DFT results

* NaInBr2 in Fd-3m: r2SCAN + SOC hole-band spin splitting 0.00 meV, linear spin-splitting coefficient for holes 0.00 eV Å, CB spin splitting 0.00 meV, conduction-band spin-splitting coefficient α 0.00 eV Å